Computed values

According to PBEsol, YInV2O8 (space group I-4) has a min. optical phonon freq. at Γ (imag. as negative) of 130.7 cm^-1, a one-third of the trace of the high-frequency dielectric tensor of 5.523, a direction-averaged n(0) of 2.350 and a signed birefringence (n_ε − n_ω) of -0.121.
According to WC, Sc4SiSe3 (space group I4/mmm) has an electronic density of states near the Fermi level (within about 0.2 eV) of 0.427 states/eV per atom.
According to r2SCAN, Sc3AlGeO8 (space group Cm) (remark: doubtful: two programs disagree under PBEsol) has a lattice parameter a of 11.76 Å.
According to r2SCAN, LaNi2Mg (space group R-3m) has a ρ_calc of 5.947 g/cm³, a mean NN distance of 2.609 Å, a lattice parameter a of 4.407 Å, a c lattice constant of 13.97 Å and an average Mg-site bond length (6 nearest neighbors) of 2.574 Å.